DFT results

Task: estimate the GLLB-SC result for S3SeSnZr (P3m1) (+1.5% uniaxial strain along [1-100]).
Answer: calculated band gap 1.1 eV

Task: estimate the LDA result for intermetallic Mg2Ag3In3 (P-6m2) (-1.2% biaxial strain in the (0001) plane).
Answer: calculated band gap 0.0 eV